Computed values

We ran ωB97M-V/C-PCM//B3LYP-D4 on the aqueous oxidation of the Si-Ge bond of SiH2-Ge on an edge of a ten-atom cage cut from silicon and capped with H, as on a (100) face, with Si elsewhere (a cluster model of SiGe) by peracetic acid (3 further explicit waters, etchant at 1 mol/L, one-step oxidation) (remark: this method missed its lab check; a structure keeps a stray imaginary mode; ωB97M-V's barriers for Ge and SiGe are far above those from measured etch rates) and found that its effective activation Gibbs energy at 25 °C (maximum rise above the lowest preceding minimum, reactants included) is 134.2 kJ/mol and its log10 of the per-bond transition state theory rate in s⁻¹ at 25 °C in 1 M etchant is -10.7.
When a pair made of a B-for-Ga substitution and an In-for-Ga substitution in wurtzite GaN (charge 0, C1 symmetry, local vibrational mode: the 3rd highest of 7 found about its light atoms) is calculated with HSE06 at r²SCAN's lattice (remark: the defect has a further local mode, which wasn't calculated; may lie within the host's longitudinal optical band), the harmonic frequency is 770 cm-1.
We ran DD-RSH-CAM on interstitial K in wurtzite BeO [P63mc] (remark: a lower state may be missing; the carriers may be the host's own; the host's gap may be too wide; the guest may have taken a host atom's site; this method missed its lab check) and found that its (0/+1) level relative to the valence band maximum is 8.36 eV and its (0/+1) level's depth below the conduction band minimum is 3.30 eV.
We ran G0W0@ωB97X-D3(BJ)//ωB97X-D3(BJ) on gaseous SiH(NMe2)3 (name: tris(dimethylamino)silane (3DMAS)) and found that its BE of occupied level 1 (levels counted from the highest, degeneracies grouped) is 8.0 eV, its BE of occupied level 2 (levels counted from the highest, degeneracies grouped) is 8.5 eV, its BE of occupied level 3 (levels counted from the highest, degeneracies grouped) is 9.1 eV, its BE of occupied level 4 (levels counted from the highest, degeneracies grouped) is 11.9 eV, its BE of occupied level 5 (levels counted from the highest, degeneracies grouped) is 12.2 eV and its BE of occupied level 6 (levels counted from the highest, degeneracies grouped) is 12.9 eV.